Simulation summary

We ran RPBE//rev-vdW-DF2 on HCOOH* dissociation to CHOH* + O* on CH2CHCHCH2/Mo(110) with 1.8 CH2CHCHCH2 species/nm² (1.12 nm² of surface per periodic cell) (remark: the layer has a lower arrangement that the search missed; the barrier may be too high, as the path starts above the reactants' lowest state; any barrier to entering the layer is left out) and found that its apparent activation barrier, referenced to the gas-phase reactant is -0.27 eV.
When the reaction Rh(EtCp)(chd)* → Rh(cyclo[CH2CHCHCHCHCH])(EtCp)* + H* on Rh(211) precovered with 7.3 CO per nm² (1.78 nm² cell, chd: 1,3-cyclohexadiene) is calculated with RPBE//rev-vdW-DF2 (remark: the barrier may be far too high, as the path may not begin at the reactant's lowest pose; the barrier may be too low, as DFT didn't follow the whole path), the apparent activation barrier, referenced to the gas-phase reactant is 3.15 eV.
We ran r2SCAN+rVV10//rev-vdW-DF2 on the reaction Sc(Me-amd)3* → Sc(Me-amd)2* + Me-amd* on Al/Sc-terminated Al3Sc(111) precovered with 2.0 Me-amd per nm² (2.03 nm² cell, Me-amd: N,N'-dimethylacetamidinate) (remark: the same calculation in rev-vdW-DF2 missed its lab check on clean surfaces' barriers; the layer rearranges into a higher form than its reference, and a lower one may exist; any barrier to entering the layer is left out) and found that its apparent activation barrier, referenced to the gas-phase reactant is 0.32 eV.
We ran rev-vdW-DF2 on the reaction Co(tmeda)Cl2* → Co(CH3N(CH2)CH2CH2N(CH3)CH3)Cl2* + H* on Si-terminated CoSi2(111) precovered with 16.1 Si per nm² (1.49 nm² cell, tmeda: tetramethylethylenediamine) (remark: this method missed its lab check on clean surfaces' barriers; only an estimate, as no saddle converged; a reactant or product has no intact minimum) and found that its apparent activation barrier, referenced to the gas-phase reactant is 0.08 eV.
When the reaction Ru(EtCp)2* → Ru(cyclo[C(CHCH3)CHCHCHCH])(EtCp)* + H* on Ru(0001) precovered with 3.8 CO per nm² (1.59 nm² of surface per periodic cell) is calculated with rev-vdW-DF2 (remark: this method missed its lab check on clean surfaces' barriers; any barrier to entering the layer is left out), the apparent activation barrier, referenced to the gas-phase reactant is -1.35 eV.
When the reaction Si3H8* → SiH3SiH2SiH2* + H* on Si-terminated PtSi(011) (axes b < a < c) precovered with 5.1 F per nm² (1.58 nm² of surface per periodic cell) is calculated with RPBE//rev-vdW-DF2 (remark: any barrier to entering the layer is left out), the apparent activation barrier, referenced to the gas-phase reactant is 1.24 eV.
We ran optB88-vdW//rev-vdW-DF2 on the reaction Cu(acac)2* → Cu(acac)* + acac* on Al-terminated θ-CuAl2(001) precovered with 1.6 acac per nm² (1.83 nm² cell, acac: acetylacetonate) (remark: the same calculation in rev-vdW-DF2 missed its lab check on clean surfaces' barriers; the saddle has no imaginary mode on a rigid slab; the surface itself rearranges; the layer rearranges into a higher form than its reference, and a lower one may exist; the saddle is mainly another motion than the bond's breaking) and found that its apparent activation barrier, referenced to the gas-phase reactant is -4.37 eV.
When the reaction Ni(Me-amd)2* → Ni(Me-amd)* + Me-amd* on Al/Ni-terminated NiAl(110) precovered with 2.4 Me-amd per nm² (1.64 nm² cell, Me-amd: N,N'-dimethylacetamidinate) is calculated with RPBE//rev-vdW-DF2 (remark: the barrier may be far too high, as the path may not begin at the reactant's lowest pose; the saddle has no imaginary mode on a rigid slab; any barrier to entering the layer is left out), the apparent activation barrier, referenced to the gas-phase reactant is 3.50 eV.
When the reaction HI* → H* + I* on Si-terminated Mo3Si(110) precovered with 6.7 I per nm² (1.35 nm² cell) is calculated with rev-vdW-DF2 (remark: this method missed its lab check on clean surfaces' barriers; any barrier to entering the layer is left out), the apparent activation barrier, referenced to the gas-phase reactant is 0.16 eV.
When the reaction Al(CH3CH(CH2)CH3)3* → Al(CH3CH(CH2)CH3)2* + CH3CH(CH2)CH3* on Al-terminated RuAl(100) precovered with 1.9 acac per nm² (1.61 nm² cell, acac: acetylacetonate) is calculated with RPBE//rev-vdW-DF2 (remark: the barrier may be too high, as the path starts above the reactants' lowest state; any barrier to entering the layer is left out; only an estimate, as no saddle converged), the apparent activation barrier, referenced to the gas-phase reactant is 2.60 eV.
We ran r2SCAN+rVV10//rev-vdW-DF2 on loss of C2H5 from adsorbed Al(C2H5)3, giving Al(C2H5)2* and C2H5*, on Al-terminated Al3Ta(110) already carrying 2.9 N(CH3)2 per nm² (1.4 nm² of surface per periodic cell) (remark: the same calculation in rev-vdW-DF2 missed its lab check on clean surfaces' barriers; the layer rearranges into a higher form than its reference, and a lower one may exist; any barrier to entering the layer is left out) and found that its apparent activation barrier, referenced to the gas-phase reactant is -0.62 eV.
We ran RPBE//rev-vdW-DF2 on the dissociation of adsorbed Ir(CH2CHCH2)(CO)3 into adsorbed Ir(CH2CCH2)(CO)3 and H on O-precovered Ir(111) (7.4 O atoms per nm²) (1.61 nm² of surface per periodic cell) (remark: the barrier may be far too high, as the path may not begin at the reactant's lowest pose) and found that its apparent activation barrier, referenced to the gas-phase reactant is 0.81 eV and its TS energy shift, covered minus clean surface, gas-referenced is 2.08 eV.